Computed values

Sr3Ni2O5 in Immm, at 600 K
functional: r2SCAN+U
third- to second-order force ratio F_3/F_2 in percent at classical thermal displacements: 24
Γ_4ph as a percentage of Γ_total for heat-carrying phonons: 15
off-diagonal contribution to lattice thermal conductivity in percent: 12

Co2O5P in C2/c, at 300 K
functional: r2SCAN+U
lattice thermal conductivity: 6.5 W/(m·K)
lattice contribution to thermal conductivity in the isotopically pure limit: 6.5 W/(m·K)
phonon thermal conductivity κ_ph in grains of size 100 nm: 4.8 W/(m·K)
phonon thermal diffusivity: 2.4 mm²/s
volumetric heat capacity at constant volume: 2.66 MJ/(m³ K)
heat-capacity-weighted anharmonic linewidth (% of frequency): 2.0

HgAg2GeTe2S2 in C2
functional: r2SCAN and r2SCAN+rVV10
ε_∞: 10.5
ε_ion: 5.56
refractive index n: 3.24
refractive index anisotropy (Δn): 0.199
reflectance R (hν < E_g): 0.279
clamped-ion polarisability: 38.4 Å³ per formula unit

NiMg7Si4O16 in P-1
functional: r2SCAN+U
highest lattice vibrational frequency: 1064 cm-1
maximum longitudinal phonon frequency at the Gamma point: 1064 cm-1
first moment of the normalized phonon density of states: 464 cm-1
Debye temp. (from avg. phonon frequency): 891 K
max. phononic bandgap width: 186 cm-1
phonon zero-point energy E_ZP: 86.3 meV per atom

PtS in P42/m
functional: r2SCAN meta-GGA
temperature coefficient of the band gap at 300 K: -0.17 meV/K
zero-point renormalization of the band gap: -31 meV
total bandgap shift (zero-point + thermal) at 300 K: -66 meV
thermal shift of the energy gap on going from 0 to 300 K: -35 meV
average electronic contribution to the dielectric constant: 15.80

Zr3MgN in Pm-3m
functional: r2SCAN meta-GGA
highest lattice vibrational frequency: 517 cm-1
first moment of the normalized phonon density of states: 238 cm-1
Debye temp. (from avg. phonon frequency): 456 K
max. phononic bandgap width: 212 cm-1
phonon zero-point energy E_ZP: 44.2 meV per atom
specific isochoric heat capacity c_v at T = 298 K: 0.350 J g⁻¹ K⁻¹

Cd2SeS in P-4m2
functional: HSE06 + spin-orbit coupling
intrinsic Seebeck coefficient at 900 K: -664 μV K⁻¹

CrMgBO4 in Pnma, at 300 K
functional: r2SCAN+U
third- to second-order force ratio F_3/F_2 in percent at classical thermal displacements: 12
Γ_4ph as a percentage of Γ_total for heat-carrying phonons: 2
off-diagonal contribution to lattice thermal conductivity in percent: 2

Ca5P3O12F in P63/m
functional: r2SCAN meta-GGA
centroid of the Ca-projected phonon DOS: 213 cm-1
centroid of the P-projected phonon DOS: 649 cm-1
centroid of the O-projected phonon DOS: 496 cm-1
centroid of the F-projected phonon DOS: 236 cm-1

SrFeF5 in P21/c
functional: HSE06 hybrid DFT
ε_∞: 2.36
refractive index n: 1.54
refractive index anisotropy (Δn): 0.038
reflectance R (hν < E_g): 0.045
clamped-ion polarisability: 7.00 Å³ per formula unit

CuNi3 in P4/mmm
functional: r2SCAN meta-GGA
Ni root mean square displacement (1D RMSD) at 0 K: 0.039 Å
Cu root mean square displacement (1D RMSD) at 0 K: 0.039 Å

CdCu2SiS4 in I-42m
functional: r2SCAN meta-GGA
remark: signs depend on the cell's orientation
piezoelectric stress constant (e14): -0.32 C m⁻²
piezoelectric stress constant (e36): -0.19 C m⁻²